Simulation summary

Q: What does r2SCAN+rVV10 give for C17H12O5 (space group P-1)?
A: The C 2p orbital occupancy per atom is 2.6, the carbon 2p band centre (filled states only, valence band top at zero) is -4.98 eV, the H 1s orbital occupancy per atom is 0.7, the hydrogen 1s band centre (filled states only, valence band top at zero) is -5.62 eV, the O 2p orbital occupancy per atom is 4.3 and the oxygen 2p band centre (filled states only, valence band top at zero) is -4.26 eV.